{"formula": "Li2N2C2SO", "sg": "Pm", "xc": "SevenNet-l3i5+D3(BJ) (machine-learned potential)", "bulk modulus B0 [GPa]": 22}
{"formula": "YbOCl", "sg": "R-3m", "case": "-1% uniaxial strain along [11-20]", "xc": "r2SCAN+D3(BJ)", "remark": "4f levels left out", "elastic strain energy [meV per atom]": 0.792, "uniaxial stress σ (positive in tension) [GPa]": -1.316}